{"formula": "AlGa2Pd4Sc (10-10) surface", "sg": "R-3m, no. 166", "case": "5.1 Å thick film", "xc": "r²SCAN", "N(E) within ~0.2 eV of E_F [states/eV per atom]": 0.350}